Calculated properties

formula	symmetry	system	method	result	experimental value
gallium antimonide	-	-	PBEsol	mean nearest-neighbour distance 2.647 Å; a 6.112 Å; mean Ga-site bond distance (CN = 4) 2.647 Å	a = 6.1 Å (300 K)
rhombohedral N2TiZr	R-3m	in the ZrMoN2 lattice	PBE	mean nearest-neighbour distance 2.212 Å; mean Ti-site bond distance (CN = 6) 2.191 Å	-
hexagonal FeGeNi	P6_3/mmc	ε_biax = +2.4% in the (11-20) plane, all other strains zero	PBE	mean nearest-neighbour distance 2.459 Å; min. Ni–1NN distance 2.382 Å; longest center-to-vertex distance in the Ni coordination polyhedron 2.744 Å	-
Y2Co2AlAs	P4mm	on the lattice of La2Co2AlAs	PBE	mean nearest-neighbour distance 2.625 Å; Y-site bond distance averaged over the first neighbor shell 3.085 Å	-
trigonal AlGaP2	P3m1	in the GaAlAs2 lattice	PBEsol	mean nearest-neighbour distance 2.450 Å; mean P-site bond distance (CN = 4) 2.455 Å	-
MgZn3O4	R3m	-3% uniaxial strain along [1-100], other dimensions held	PBEsol	mean nearest-neighbour distance 1.951 Å; min. Zn–1NN distance 1.954 Å; longest center-to-vertex distance in the Zn coordination polyhedron 1.963 Å	-
Sn5Ge7Si4	P3m1	+1.5% shear strain between [1-100] and [11-20]	PBEsol	mean nearest-neighbour distance 2.494 Å; min. Si–1NN distance 2.405 Å; longest center-to-vertex distance in the Si coordination polyhedron 2.611 Å	-
tetragonal Ba2O8Ti3Y	P4/mmm	+3% [001]/[100] shear strain	PBE	mean nearest-neighbour distance 2.131 Å; min. Ti–1NN distance 1.961 Å; longest center-to-vertex distance in the Ti coordination polyhedron 2.109 Å	-
CaCdCl4	-	sheet	PBE	mean nearest-neighbour distance 2.695 Å; geometric thickness (center to center of the outermost atoms) 2.887 Å; a 4.015 Å; cell length b 6.915 Å; mean Ca-site bond distance (CN = 6) 2.757 Å	-
rhombohedral F6LiPt	R-3	ε_biax = +1.5% in the (0001) plane, all other strains zero	PBEsol	mean nearest-neighbour distance 1.919 Å; min. Pt–1NN distance 1.905 Å; longest center-to-vertex distance in the Pt coordination polyhedron 1.905 Å	-
orthorhombic MoV3W4Zr2	Cmm2	ε = +3% along [010], all other strain components zero	r²SCAN	mean nearest-neighbour distance 2.626 Å; min. V–1NN distance 2.537 Å; longest center-to-vertex distance in the V coordination polyhedron 3.162 Å	-
orthorhombic Br2CdHNa	Pmmm	in the NaZnHBr2 lattice	PBEsol	mean nearest-neighbour distance 2.427 Å; mean Cd-site bond distance (CN = 2) 1.756 Å	-